DFT results

crystal, space group, case, experiment, functional, remark, harmonic average of the effective mass of holes over crystal directions [mₑ]
C6H6O4, P2_1, at 4 GPa, -, r2SCAN+D3(BJ)-ATM, -, 2.447
Bi2Te3, P-3m1, -2% biaxial strain in the (0001) plane, unstrained Bi2Te3 (R-3m): hole mass = 0.21 m_e (300 K), PBEsol+D3(BJ), -, 0.465
GaAu2AsSe4, I-4, -, -, SCAN+rVV10, doubtful, 0.974
C7H7IN2S, P-1, at 2 GPa, -, SCAN+rVV10, -, 1.959
ZnSiO3 ilmenite, -, -1% biaxial strain in the (10-10) plane, -, HSE06, doubtful, 1.777
Dy2Si2O7, C2/m, -, -, r2SCAN, doubtful, 8.405
zircon-type VGdO4, -, +1% uniaxial strain along [110], -, PBEsol, doubtful, 5.415
VLi3O4, I-42m, -, -, r2SCAN-L, doubtful, 4.395
Al2YLaO6, Imm2, +0.8% uniaxial strain along [100], -, PBEsol, doubtful, 1.645
La3Y2LuO9, P3m1, -, -, PBEsol, doubtful, 4.161
Mg2Ge2BiSb3, C2, -, -, r2SCAN, -, 0.082
C2I4O2Pt2, C2/c, +0.8% biaxial strain in the (010) plane, -, rVV10, doubtful, 2.082
C6H9N3S2, P2_1, -, -, rVV10, doubtful, 3.254
MnKFrF5, Pmmm, +1.8% shear strain between [001] and [100], -, PBEsol, doubtful, 2.050
CaKSbBr2Cl4, C2, -, -, HSE06, doubtful, 3.107
Ba3ZrTi2O9, Pmm2, at 3 GPa, -, r2SCAN, doubtful, 1.322